We ran GGA-PBEsol on the band of the bend of GeH bonded to three Ge (2 modes per cell) beside the reacting site before the step SiH3CH3(g) → SiH2CH3* + H* (at two bonded surface atoms (bare Ge and bare Ge)) on otherwise H-terminated Ge(110) (cell area 1.4 nm²) and found that its intensity-weighted average harmonic wavenumber is 546 1/cm.

We ran rev-vdW-DF2 on the decomposition of surface-bound RhCl₃ to surface-bound RhCl₂ and Cl on Rh(111) with 23.8 coadsorbed B atoms per nm² (surface cell area 1.01 nm²) (remark: this method missed its lab check on clean surfaces' barriers; the layer has a lower arrangement that the search missed; the saddle has no imaginary mode on a rigid slab; the surface itself rearranges; counts from the reactant's rearranged layer; the saddle is mainly another motion than the bond's breaking) and found that its transition-state level on the energy profile, with the gas-phase reactant as zero is -5.66 eV.

When the band of the Hf-O stretch of OH bonded to Hf and O (mixed with the skeletal bend at O bonded to Hf and O; one mode per cell) at the reacting site after the step O-HfCl3* + H2O2 → O-HfCl2(OOH)* + HCl (earlier: HfCl4 binds at O-H and loses Cl as HCl) on Q³ α-cristobalite SiO₂(101) surface (4.9 SiOH nm⁻²) (cell area 1.6 nm²) is calculated with GGA-PBEsol (remark: such values missed their lab check in r2SCAN+rVV10; the product may have lower forms; less sure, as it couples to atoms that were held), the wave number (harmonic) is 315 1/cm.

We ran ωB97M-V//ωB97X-D3(BJ) on the gas-phase protolysis WBr5 + HCOOH → W(HCOO)Br4 + HBr (remark: this method missed its lab check on activation energies; strong spin-orbit coupling is left out) and found that its activation enthalpy at 298 K relative to the separated reactants on the doublet surface is 1.6 kJ mol⁻¹.

We ran r2SCAN+rVV10 on the band of the rock of NH2 bonded to Si (mixed with the wag of NH2 bonded to Hf and Si; the highest in wavenumber of 3 such; one mode per cell) at the reacting site after the step N-HfCl(NH2)2* + NH3 → N-Hf(NH2)3* + HCl (earlier: HfCl4 binds at N-H and loses Cl as HCl, then NH3 replaces the grafted group's Cl with NH2, releasing HCl (twice)) on β-Si₃N₄(0001) with surface densities of 6.0 nm⁻² for NH₂ and 6.0 nm⁻² for NH (cell area 1.5 nm²) (remark: not checked against measurements; the product may have lower forms) and found that its IR band intensity per simulation cell (electric field along the surface normal) is 12 km/mol.

When Mn on the Ge site (Mn_{Ge}) in rutile GeO₂ (P4₂/mnm, tetragonal) (charge -1, spin 2, about D2h symmetry, nucleus: Ge with 6 O at 1.85 to 1.93 Å, 2.86 Å from the atom with the most spin, mean of 2 alike) is calculated with HSE06 hybrid DFT (remark: the isotropic part lacks core polarization), the a_iso(⁷³Ge) is -3.89 MHz and the ⁷³Ge axial hyperfine parameter b (defined by A∥ = a + 2b) is -0.17 MHz.

When V_O in a-Ga₂O₃ (sample #5, 180 atoms) is calculated with HISS + transition-state theory with r2SCAN prefactors (remark: a learned potential made the glass; not checked against measurements), the log₁₀(D₀ / cm² s⁻¹) for charge state +2, 100–400 °C is -0.5.

When lattice diffusion of Re in Ru is calculated with GGA-PBEsol (remark: the same calculation in r2SCAN missed its lab check), the activation energy for migration of the Re–vacancy pair on Ru sites is 2.54 eV.

When N on O's site next to interstitial H in cubic Sc2O3 (Ia-3) (charge 0, atom: O with 4 Sc at 2.06 to 2.19 Å, 2.7 Å from the defect) is calculated with HSE06 ΔSCF on r2SCAN geometries (remark: such values missed their lab check), the change in oxygen 1s binding energy from its perfect-crystal value is -0.09 eV.

We ran PBEsol on HSE06 geometries on a pair made of N on the O site and Ca on the Zr site (N_{O}–Ca_{Zr}) in monoclinic ZrO₂ (charge +2, spin 1/2, on the O site with 3 Zr at a mean 2.09 Å, about C1 symmetry, nucleus: Zr with 7 O at 2.04 to 2.49 Å, 3.41 Å from the atom with the most spin) and found that its CQ(⁹¹Zr) is -43.5 MHz and its Voronoi spin population of the atom is 0.011 electrons.

When gas-phase YCl₂⁺ production via e⁻ + YCl₂(NiPr₂) → YCl₂⁺ + NiPr₂ + 2e⁻ is calculated with B2GP-PLYP-D3(BJ)//ωB97X-D3(BJ) (remark: not checked against measurements), the thermodynamic threshold energy at 0 K is 10.62 eV.

When a pair made of W on the Hf site and Si on the Hf site (W_{Hf}–Si_{Hf}) in baddeleyite-type HfO₂ (net magnetization 2 μB (q = -2), 1 μB (q = -3), metastable geometry for q = -2) is calculated with r2SCAN meta-GGA (remark: the pair isn't bound at some charges; one charge would lose its carrier to a band; the host also self-traps holes; such values missed their lab check), the 0 K emission peak width (FWHM) for capture of a VBM hole by the -3 charge state is 0.46 eV.